Computed values

According to RPBE-D3//r2SCAN+rVV10, hexafluorobutadiene adsorbed on a free monolayer of WSe2 (coverage 0.66 per nm², intact) (remark: not checked against measurements) has a ΔE_ads (negative means binding) of -0.35 eV.